First-principles data

compound, space group, theory, result
B2Al3P2As3, "R3m, rhombohedral", DFT (PBEsol), formation energy from the elements -0.13 eV atom⁻¹
MgRuIrGe, "F-43m, cubic", DFT-LDA, formation energy from the elements -0.31 eV atom⁻¹
K3In2I5, C2/m, HSE06 hybrid DFT, computed bandgap energy 3.13 eV
Sc6CuAuIn4, I4/mmm, r2SCAN+D3(BJ)-ATM, density of states N(E) averaged over approximately EF ± 0.4 eV 0.735 states/eV per atom